compound	case	theory	remark	result
CH$_2$OH on Rh(111) + 2.5 Me-amd/nm² precoverage	1.57 nm² cell, Me-amd: N,N'-dimethylacetamidinate	optB88-vdW//rev-vdW-DF2	the same calculation in rev-vdW-DF2 missed its lab check on clean surfaces	formation energy (against CH4(g), H2O(g) and H2(g)) 0.85 eV
CCHCH2CHCCHC adsorbed on Pt(111)	-	optB88-vdW//rev-vdW-DF2	the same calculation in rev-vdW-DF2 missed its lab check	formation energy (against CH4(g) and H2(g)) 7.24 eV
AlH(CH3) adsorbed on Al-terminated RuAl(100) precovered with 13.0 F per nm²	1.07 nm² cell	RPBE//rev-vdW-DF2	the same calculation in rev-vdW-DF2 missed its lab check on clean surfaces; a bond is so stretched that an adsorbate may be little more than its pieces; the layer rearranges into a higher form than its reference, and a lower one may exist	formation energy (against Al(s) and CH4(g)) -2.10 eV
cyclo[CCHCHCHCH] adsorbed on Si-terminated PtSi(011) (axes b < a < c) precovered with 15.8 Si per nm²	in-plane cell area 1.58 nm²	r2SCAN+rVV10//rev-vdW-DF2	the same calculation in rev-vdW-DF2 missed its lab check on clean surfaces; the surface itself rearranges; the search may have missed a lower arrangement of the layer	formation energy (against CH4(g) and H2(g)) 5.85 eV; change in adsorption energy from the clean surface (positive if weaker) -0.04 eV
an O vacancy near the interface of Al2O3 on Ge(001)	0.6 Å into the amorphous Al2O3 from interface 2, the lower (001) face of Ge against Al2O3, at a site bonded to 1 Al + 2 Ge, Fermi level at the VBM of Ge, against O2 molecules	HSE	one site in one model; not checked against measurements	formation energy (charge 0) 3.56 eV; formation energy (charge -1) 5.08 eV
SiH$_2$CH$_3$ adsorbed on the Cp-precovered, Ni/Si-terminated NiSi(111) surface (1.9 Cp/nm²)	in-plane cell area 1.54 nm²	RPBE//rev-vdW-DF2	the same calculation in rev-vdW-DF2 missed its lab check on clean surfaces	formation energy (against CH4(g), SiH4(g) and H2(g)) -0.13 eV
CH3CHCH3 adsorbed on Al-terminated Ni2Al3(10-11)	-	rev-vdW-DF2	this method missed its lab check	formation energy (against CH4(g) and H2(g)) 1.05 eV
interstitial H in amorphous In-Sb-O with an In/Sb atomic ratio of 5/1	mean over sites, Fermi level at the conduction band minimum, against ½H$_2$	DD-PBE0	a learned potential made the glass; not checked against measurements	formation energy (charge +1) -0.96 eV; formation energy (charge -1, counting only the hydride at -1) 1.35 eV
an interstitial O2 molecule in amorphous In-Zn oxide (In:Zn = 2:1)	at a site beside a void where it rests at charge 0 as a triplet O2 molecule, with O bonded to Zn at 2.45 Å, and O bonded to In at 2.59 Å, Fermi level at the conduction band minimum, against O2 gas	HSE	a learned potential made the glass; not checked against measurements, and a related check on crystals missed; without dispersion; one site in one model	formation energy (charge -2) 1.19 eV
interstitial H near the Al$_2$O$_3$/Al$_{0.25}$Ga$_{0.75}$N(0001) interface	depth 4.8 Å in a-Al$_2$O$_3$ from interface 1 (Ga-face Al$_{0.25}$Ga$_{0.75}$N (0001) against Al$_2$O$_3$), coordinated by 1 O at q = +1, by 1 Al at q = -1, E$_F$ = E$_{VBM}$(Al$_{0.25}$Ga$_{0.75}$N), H$_2$-molecule reference	r²SCAN	one site in one model; not checked against measurements	formation energy (charge +1) -2.03 eV; formation energy (charge -1) 3.24 eV
SiHI$_2$(ads) on (Co,Si)-terminated CoSi(100) with PF$_3$(ads) already present at 4.3 nm⁻²	in-plane cell area 1.17 nm²	optB88-vdW//rev-vdW-DF2	the same calculation in rev-vdW-DF2 missed its lab check on clean surfaces	formation energy (against HI(g), SiH4(g) and H2(g)) -2.18 eV; change in adsorption energy from the clean surface (positive if weaker) 1.48 eV
Si monovacancy near the interface between Si$_3$N$_4$ and Si(001)	on the Si side, 5.4 Å from interface 1, site with 4 Si nearest neighbors, Fermi level at the Si valence band maximum, Si reservoir	HISS	one site in one model; not checked against measurements	formation energy (charge +2) 3.76 eV; formation energy (charge +1) 3.78 eV; formation energy (charge 0) 3.90 eV; formation energy (charge -1) 5.08 eV; formation energy (charge -2) 6.56 eV
adsorbed SiH$_2$ on the mixed Ru/Si-terminated (110) surface of CsCl-type RuSi with a precoverage of 8.2 Si atoms per nm²	in-plane cell area 0.97 nm²	r2SCAN+rVV10//rev-vdW-DF2	the same calculation in rev-vdW-DF2 missed its lab check on clean surfaces	formation energy (against SiH4(g) and H2(g)) -1.16 eV; change in adsorption energy from the clean surface (positive if weaker) -0.34 eV
substitutional N on an O site near the amorphous Al$_2$O$_3$/amorphous InGaZn$_4$O$_7$ interface	2.3 Å into the amorphous Al2O3 from interface 1, at a site bonded to 4 Al, Fermi level at the VBM of amorphous InGaZn4O7, against N2 molecules and O2 molecules	HSE	one site in one model; includes a wider rearrangement of the stack; not converged with the cell's size; its depth differs with its charge; not checked against measurements	formation energy (charge +2) 2.23 eV
PF$_3$-precovered (1.7 nm⁻²), Si-terminated NiSi$_2$(111) with adsorbed SiH$_3$	in-plane cell area 1.15 nm²	rev-vdW-DF2	this method missed its lab check on clean surfaces; an adsorbed state may be short-lived	formation energy (against SiH4(g) and H2(g)) -0.72 eV; change in adsorption energy from the clean surface (positive if weaker) -0.08 eV
a Ge vacancy near the interface of pseudomorphic Ge on Si(001)	5.1 Å into the Ge from interface 1, at a site bonded to 4 Ge, Fermi level at the VBM of Ge, against Ge	HSE	one site in one model; not checked against measurements	formation energy (charge 0) 1.71 eV; formation energy (charge -1) 1.78 eV; formation energy (charge -2) 2.06 eV